crystal, symmetry, system, functional, remark, result, experiment
trigonal CdMgO6Zn4, P3m1, "V_Zn⁰ center (site 2 of 4), 36 atoms per supercell, pure elements as reference", PBEsol, doubtful: it includes the strain energy of another functional's geometry, formation enthalpy 5.32 eV, -
cubic barium stannate, -, "Sb_Sn center, on 1 of 8 sublattice sites", PBEsol, doubtful: it includes the strain energy of another functional's geometry, ΔE_sub 0.91 eV, -
(11-20) 2H-gallium arsenide surface, -, thickness t = 6.1 Å, RPBE, -, ionisation energy 5.16 eV, GaAs (phase not stated): ionisation energy 5.47 eV (photothreshold)
InGaO3, Cm, "neutral In vacancy (4-fold site), 30-atom cell", r2SCAN+rVV10, -, net spin magnetisation per cell 3 μ_B; largest local spin magnetic moment μ_spin 0.808 μ_B, -
chalcopyrite CuInSe2, I-42d, "neutral Se-on-In antisite, 32-atom cell", PBEsol, "doubtful: the moment doesn't fit the electron count, so bands are partly filled on this k-mesh", theoretical occupied-unoccupied gap 0.000 eV, -
B2 ruthenium aluminide, -, "Al_Ru⁰ center, Al-rich case, periodic cell with 32 atoms", r2SCAN, -, formation enthalpy -1.40 eV, -
orthorhombic Mo2ReS8W, Pmm2, "Sc_Mo center (site 1 of 2), on 1 of 4 sublattice sites", r2SCAN+D3(BJ), -, unit cell dimension a 3.196 angstrom; b-axis lattice constant 12.20 angstrom; lattice parameter c 5.553 angstrom; mean dopant-site bond length (CN = 6) 2.471 angstrom; lattice volume change on a per-atom basis 1.020 %, -
(0001) hexagonal RbSn3 surface, P63/mmc, thickness t = 5.4 Å, PBEsol, -, surface energy σ 0.26 J m⁻², -
monoclinic hafnium titanate (HfTiO4), P2/c, "(001) facet, thickness t = 7.6 Å", WC, doubtful: it includes the strain energy of another functional's geometry, surface energy σ 1.24 J m⁻², -
LaOBiS2, P4/nmm, -, PBE+D3(BJ), -, V/N 22.5 Å³ per atom, -
(100) tetragonal NNbTa surface, P4/nmm, thickness t = 7.8 Å, LDA, -, DOS within ~0.2 eV of E_F 0.752 states/eV per atom, -
(10-11) trigonal As2Cd2Sr surface, P-3m1, thickness t = 6.8 Å, PET-OMat-S (machine-learned potential), -, surface energy σ 0.34 J m⁻², -